Calculated properties

[DFT (r2SCAN)] Na3Pt9B5 (Cmcm): ⟨q_Bader⟩(Na) = 0.83 e, ⟨q_Bader⟩(Pt) = -0.49 e, ⟨q_Bader⟩(B) = 0.38 e
[DFT (r2SCAN)] intermetallic VFe₅Al₂ (I4/mmm): ⟨q_Bader⟩(V) = 0.84 e, ⟨q_Bader⟩(Fe) = -0.65 e, ⟨q_Bader⟩(Al) = 1.21 e
[r2SCAN+rVV10] titanium vanadium telluride (TiVTe₄) (C2/m): ⟨q_Bader⟩(Ti) = 1.47 e, ⟨q_Bader⟩(V) = 1.15 e, ⟨q_Bader⟩(Te) = -0.65 e
[DFT (r2SCAN)] titanium tantalum phosphide (Ti₅Ta₅P₆) (Amm2): ⟨q_Bader⟩(Ti) = 1.19 e, ⟨q_Bader⟩(Ta) = 0.93 e, ⟨q_Bader⟩(P) = -1.76 e